Task: estimate the DFT (PBEsol) result for the (110) face of Rh8Pd (space group I4/mmm) (11.4 Å thick).
Answer: work function Φ 5.24 eV

Task: estimate the DFT (PBEsol) result for the (100) face of Zr2TiGa2 (space group P4/mbm) (7.0 Å thick).
Answer: work function Φ 3.84 eV

Q: What does r²SCAN+SOC give for the (100) surface of Hf2NiZnN (space group P4/nmm) (6.8 Å film)?
A: The work function Φ is 3.76 eV.

Task: estimate the DFT (PBEsol) result for a (010) slab of Ag2Cu2TeO6 (film thickness ~9 Å, plane indexed on the ordered lattice) (remark: not the ground state).
Answer: work function Φ 5.22 eV

Q: What does r2SCAN meta-GGA give for the (010) surface of La3Al2Sn2 (space group Immm) (9.1 Å film)?
A: The work function Φ is 3.48 eV.

Q: What does HSE06 hybrid DFT give for the (100) face of Pd8AgZn2 (space group C2/m) (19.6 Å thick)?
A: The work function Φ is 4.66 eV.

Task: estimate the DFT (PBEsol) result for the (110) surface of CuSnSb (space group F-43m) (11.4 Å film).
Answer: work function Φ 4.34 eV

Task: estimate the DFT (PBEsol) result for the (001) face of TaV2Si6 (space group C222) (12.8 Å thick).
Answer: work function Φ 4.35 eV

Task: estimate the r²SCAN+D3(BJ) result for the (010) face of YPdGa2 (space group Cmcm) (15.0 Å thick).
Answer: work function Φ 3.33 eV

Task: estimate the SOGGA result for the (110) face of Ta4GaB (space group P4/mcc) (8.5 Å thick).
Answer: work function Φ 4.05 eV

Q: What does DFT (PBEsol) give for the (010) face of Ni5Ge (space group Cmmm) (20.7 Å thick)?
A: The work function Φ is 5.02 eV.

Q: What does HISS give for the (100) face of TaCo4Ga3 (space group I4/mmm) (4.1 Å thick) (remark: doubtful)?
A: The work function Φ is 4.39 eV.